DFT results

crystal, system, functional, remark, thermochemical threshold E_th(0 K) [eV]
the gas-phase dissociative ionization e⁻ + WO2(OH)2 → WO(OH)2 + O⁺ + 2 e⁻, -, CCSD(T)//ωB97X-D3(BJ), not checked against measurements, 20.48
gas-phase dissociative ionization e⁻ + AlMe2(dmp) → AlMe(dmp)⁺ + CH3 + 2 e⁻, dmp: 3-dimethylaminopropyl, r²SCAN-D4//ωB97X-D3(BJ), not checked against measurements, 8.15
reaction SnH₂(NH₂)₂(g) + e⁻ → SnH(NH₂)₂⁺(g) + H(g) + 2e⁻, -, CCSD(T)//ωB97X-D3(BJ), not checked against measurements, 9.71
gas-phase dissociative electron attachment e⁻ + SeH(OEt) → SeH⁻ + OEt, -, PBE0-D3(BJ)//ωB97X-D3(BJ), not checked against measurements; a structure keeps a stray imaginary mode, -0.08
dissociative electron attachment to gas-phase TaF₂Cl₃ yielding Cl⁻ and TaF₂Cl₂, -, B2GP-PLYP-D3(BJ)//ωB97X-D3(BJ), not checked against measurements, 0.57
gas-phase dissociative electron attachment e⁻ + WCl5(PMe3) → WCl4(PMe3)⁻ + Cl, -, ωB97M-V//ωB97X-D3(BJ), not checked against measurements; far from the other functionals, 0.38
dissociative electron attachment to gas-phase TeO₂Br yielding O⁻ and TeOBr, -, r²SCAN-D4//ωB97X-D3(BJ), not checked against measurements, 1.17
Mo⁺ + C₆H₆ + 2e⁻ product channel in the electron ionization of gas-phase Mo(C₆H₆), -, CCSD(T)//ωB97X-D3(BJ), not checked against measurements; some of this molecule's thresholds have a large triples correction, 8.39
gas-phase electron-impact dissociative ionization C₂HF + e⁻ → CH⁺ + CF + 2e⁻, parent molecule: fluoroacetylene, PBE0-D3(BJ)//ωB97X-D3(BJ), -, 18.63
"dissociative attachment of a free electron to RuH(CO) (gas phase, products Ru(CO)⁻ and H)", -, CCSD(T)//ωB97X-D3(BJ), not checked against measurements; spin-contaminated, 1.54
the gas-phase ion-pair formation e⁻ + ZnF(OH) → Zn(OH)⁺ + F⁻ + e⁻, -, PBE0-D3(BJ)//ωB97X-D3(BJ), not checked against measurements, 10.59
the gas-phase dissociative ionization e⁻ + RhO(OH) → RhO + OH⁺ + 2 e⁻, -, r²SCAN-D4//ωB97X-D3(BJ), not checked against measurements, 16.28
dissociative electron attachment to gas-phase CdH₂ yielding H⁻ and CdH, -, CCSD(T)//ωB97X-D3(BJ), not checked against measurements, 2.30
"dissociative attachment of a free electron to GaHI₂ (gas phase, products GaI₂⁻ and H)", -, r²SCAN-D4//ωB97X-D3(BJ), not checked against measurements, -0.10
"dissociative attachment of a free electron to NbF₂Cl₂ (gas phase, products NbF₂Cl⁻ and Cl)", -, ωB97M-V//ωB97X-D3(BJ), not checked against measurements; a ground state's spin is unsure, 2.76
gas-phase dissociative electron attachment e⁻ + SeCl(OMe) → SeCl + OCH3⁻, -, r²SCAN-D4//ωB97X-D3(BJ), not checked against measurements, 0.78
gas-phase dissociative electron attachment e⁻ + MoCpMe2 → MoMe2⁻ + Cp, -, ωB97M-V//ωB97X-D3(BJ), not checked against measurements; a ground state's spin is unsure, 2.81
the gas-phase dissociative electron attachment e⁻ + CHClBrI → CHBrI + Cl⁻, -, r²SCAN-D4//ωB97X-D3(BJ), not checked against measurements, -0.59
gas-phase dissociative ionization e⁻ + ZnMe(dmae) → Zn(dmae)⁺ + CH3 + 2 e⁻, dmae: 2-dimethylaminoethoxo, r²SCAN-D4//ωB97X-D3(BJ), not checked against measurements, 9.65
gas-phase dissociative ionization e⁻ + SiH2Me2 → SiH2Me + CH3⁺ + 2 e⁻, -, ωB97M-V//ωB97X-D3(BJ), not checked against measurements, 13.63
I⁻ + Bi channel in DEA to gaseous BiI, -, r²SCAN-D4//ωB97X-D3(BJ), not checked against measurements, -0.81
the gas-phase dissociative electron attachment e⁻ + Ni(CO)3(PMe3) → Ni(CO)2(PMe3)⁻ + CO, -, PBE0-D3(BJ)//ωB97X-D3(BJ), not checked against measurements; the double hybrid and the other functionals disagree, 0.84
gas-phase dissociative ionization e⁻ + GeHMeCl → GeHMe + Cl⁺ + 2 e⁻, -, ωB97M-V//ωB97X-D3(BJ), not checked against measurements, 16.05
gas-phase reaction e + HONO → NO₂ + H⁺ + 2e, parent molecule: nitrous acid, ωB97M-V//ωB97X-D3(BJ), -, 16.80